α-cristobalite SiO2(101) with 4.9 single silanols per nm², band of the Si-O stretch of O bonded to Hf and Si (mixed with the Hf-O stretch of O bonded to Hf and Si; one mode per cell) at the reacting site before the step Hf-O-H* + SiMe3(NMe2) → Hf-O-SiMe3* + HNMe2 (earlier: HfCl4 binds at O-H and loses Cl as HCl, then H2O replaces the grafted group's Cl with OH, releasing HCl (three times)), 1.6 nm² cell by rev-vdW-DF2 (remark: such values missed their lab check in r2SCAN+rVV10) => harmonic vibrational frequency 1017 1/cm